Simulation summary

Sc6CoP2 [P-62m] / DFT-r2SCAN / average spin moment ms per Co site including the moments it induces 3.62 Bohr magnetons
ordered YZn2Ga0.5Al1.5 [P-4m2, #115] / DFT-r2SCAN / absorption cross section per particle volume (C_abs/V) for a small sphere immersed in water, 400 to 700 nm 11 μm²/μm³ / absorption cross section per particle volume (C_abs/V) for a small sphere immersed in water, 700 to 1350 nm 4.7 μm²/μm³
CoMg6CuO8 [P4/mmm, #123] / r2SCAN+U / number of electrons in occupied 3d states per Cu atom 9.3 / Cu 3d-band center vs. EF (occupied states) -2.74 eV / number of electrons in occupied 3d states per Co atom 7.2 / Co 3d-band center vs. EF (occupied states) -4.01 eV / number of electrons in occupied 2p states per O atom 5.4 / O 2p-band center vs. EF (occupied states) -4.34 eV
CaWO4·2H2O [C2/c, #15] / r2SCAN+rVV10 / electron mass 16° off the a-axis 2.0 m₀ / electron m* (∥ b) 3.3 m₀ / conduction-band effective mass at 16° from the normal to the (001) plane 4.9 m₀
Y6Rh2Ga [Immm] / DFT-r2SCAN / V/N 25.5 Å3/atom
AlRb3F7 [P4/mbm, #127] / DFT-r2SCAN / plasma frequency 0.68 eV / rms band velocity at the Fermi level 0.51 ×10⁵ m/s / ρλ 60.4 ×10⁻¹⁶ Ω m² / lowest plasma frequency ωp 0.29 eV / Drude plasma energy (maximum over directions) 0.80 eV / figure of merit ρλ along the optimal transport axis 43.7 ×10⁻¹⁶ Ω m²
Mg2IrAu [P4/mmm] / DFT-r2SCAN / G-modulus 61.8 GPa / Young's modulus 159 GPa / Poisson ratio (ν) 0.29 / mass per unit volume 11.5 g cm⁻³ / bulk modulus (K) 124 GPa / universal anisotropic index 0.85
Ir3La6Sb [P21/m, #11] / DFT-r2SCAN / mean atoms-in-molecules (AIM) charge on La 1.31 e / mean atoms-in-molecules (AIM) charge on Ir -2.05 e / mean atoms-in-molecules (AIM) charge on Sb -1.68 e